First-principles data

DD-RSH-CAM with spin-orbit coupling predicts that monoclinic SiTeS (C2/m) has a calculated smallest vertical gap relative to the band gap E$_{g}$, both from DD-RSH-CAM of 0.40 eV.